First-principles data

gaseous Hf(CF3)Cl2, name: dichloro(trifluoromethyl)hafnium / ωB97M-V//ωB97X-D3(BJ) (remark: not checked against measurements) / adiabatic ionization energy (the cation is rearranged): 5.60 eV
In-Zn-O in the amorphous phase (In:Zn at. ratio 1:1), O atom (bonded to 2 In and 2 Zn; 3.03 Å from the defect) at an O vacancy (charge +2; the missing O was bonded to 2 In and 1 Zn; nearest metals In at 2.1 Å, Zn at 2.2 Å, In at 2.3 Å, Zn at 2.9 Å and In at 2.9 Å) / r2SCAN meta-GGA (remark: such values missed their lab check; a learned potential made the glass) / quadrupole coupling C_Q of ¹⁷O: -3.14 MHz / field-gradient asymmetry η: 0.84
methylated amorphous SiO2 (a model of SiOCH), with 2.8 Si-CH3 and 1.4 OH per nm², reaction O-H* + SiH2(NEt2)2 → O-SiH2(NEt2)* + HNEt2 (SiH2(NEt2)2 = bis(diethylamino)silane), 1.45 nm² cell, gas at 10 Pa / transition-state theory on ωB97M-V//r²SCAN+rVV10 (remark: r2SCAN+rVV10 missed its lab check on sticking probabilities; a higher saddle may lie on the way; one patch of a glass that a learned potential made; the slab may have a lower form) / log10 of the net rate per site in s⁻¹, ignoring competing reactions (150 °C): 2.8 / log10 of the net rate per site in s⁻¹, ignoring competing reactions (250 °C): 1.6 / log10 of the net rate per site in s⁻¹, ignoring competing reactions (350 °C): 0.8 / log10 of the net rate per site in s⁻¹, ignoring competing reactions (450 °C): 0.2
Ga-Zn-O in the amorphous phase (Ga:Zn at. ratio 1:5), O atom (neighbours Ga at 1.85 Å (which has 3 O), Ga at 1.88 Å (4 O), Zn at 1.93 Å (4 O); 3.45 Å from the defect) at an O vacancy (charge +1; the missing O was bonded to 1 Ga and 2 Zn; nearest metals Ga at 1.8 Å, Zn at 2.0 Å, Zn at 2.7 Å, Zn at 2.8 Å and Zn at 2.8 Å) / r2SCAN meta-GGA (remark: a learned potential made the glass; this form is never the stable one in HSE06) / net s spin on the atom (in its PAW sphere): 0.004 electrons / net p spin on the atom (in its PAW sphere): 0.045 electrons
gallium nitride (GaN), H interstitial adjacent to N-site As (H_i–As_N), charge +1, Cs symmetry, local vibrational mode: the highest of 4, mainly a stretch of N-H / HSE06 at r²SCAN's lattice / harmonic wavenumber (72-site cell, one k-point): 3166 cm-1
zincblende SiGe (F-43m), H interstitial adjacent to Ge-site B (H_i–B_Ge), alloy with ordered site occupancies, energetically preferred defect structure taken separately for each charge / r2SCAN meta-GGA (remark: the pair may not be bound; not checked against measurements) / lowest principal value of the elastic dipole (positive if it expands the crystal) (charge -2, Fermi level at the valence band top): -11.0 eV / middle principal value of the elastic dipole (positive if it expands the crystal) (charge -2, Fermi level at the valence band top): -9.9 eV / highest principal value of the elastic dipole (positive if it expands the crystal) (charge -2, Fermi level at the valence band top): -9.8 eV
cubic indium oxide, In-site Sn (Sn_In), most stable geometry for each charge state / r2SCAN meta-GGA (remark: not checked against measurements) / lowest principal value of the elastic dipole (positive if it expands the crystal) (charge +1, Fermi level at the valence band top): -2.4 eV / middle principal value of the elastic dipole (positive if it expands the crystal) (charge +1, Fermi level at the valence band top): -2.4 eV / highest principal value of the elastic dipole (positive if it expands the crystal) (charge +1, Fermi level at the valence band top): -0.6 eV
gaseous GaCl2(OMe) / PBE0-D3(BJ) / dipole moment: 1.56 D / HOMO energy: -8.56 eV / calculated HOMO-LUMO gap: 6.88 eV / zero-point energy: 116.8 kJ/mol / standard entropy at 298 K: 373 J/(mol K) / harmonic wavenumber of the strongest infrared band: 1113 cm-1
non-crystalline InGaZnO4, Zn atom (neighbours O at 1.97, 2.05 and 2.18 Å; H at 1.72 and 1.77 Å; nearest metal Zn at 2.69 Å; 1.7 Å from the defect) at an O vacancy holding two H (charge 0; as two H on metals; the missing O was bonded to 1 Ga and 3 Zn; nearest metals Zn at 1.7 Å, Zn at 1.9 Å, Zn at 2.5 Å, Ga at 3.1 Å and In at 3.4 Å) / HSE06 on r²SCAN geometries (remark: such values missed their lab check; a learned potential made the glass; the sign means little, as η is near 1) / quadrupole coupling C_Q of ⁶⁷Zn: 11.2 MHz / field-gradient asymmetry η: 0.98
one Cu atom on free-standing monolayer 1H-WSe2 with one W vacancy / r²SCAN+rVV10 (remark: not checked against measurements; assumes that the spin changes freely; leaving the opening costs more) / barrier to pass through the sheet from where it lands (from above): 0.17 eV / barrier to pass through the sheet from where it lands (from below): 0.17 eV
isolated Mo adatom on Ru(0001) under 1.5% biaxial tensile strain / r²SCAN+rVV10 / distance to the nearest Ru atom (at its lowest site): 2.34 Å / height above the clean surface's outermost atom (at its lowest site): 1.67 Å / Bader charge (at its lowest site): 0.51 e / magnitude of its Hirshfeld spin moment (at its lowest site): 0.00 μB / energy in the hcp hollow less that in the fcc hollow: -0.516 eV
Rh_i in amorphous Si3N4, charge state q = +1, electron chemical potential at midgap, average over the cells' most stable sites / r2SCAN meta-GGA (remark: not checked against measurements; a learned potential made the glass; the guest binds to a flaw of the glass in some cells) / solution energy (against bulk Rh): 2.01 eV / solution energy (against a free Rh atom): -3.39 eV